CuIr2Zr in P4/mmm
functional: DFT-r2SCAN
electronic density of states near the Fermi level (within about 0.4 eV): 0.700 states/eV per atom

Ca2CoN2Ni in Pmmm, neutral He_i defect, supercell size: 24 atoms
functional: DFT-PBEsol
remark: doubtful: the cells may be in different spin or electronic states, so their differences needn't come from the stated change
electronic density of states near the Fermi level (within about 0.4 eV): 0.502 states/eV per atom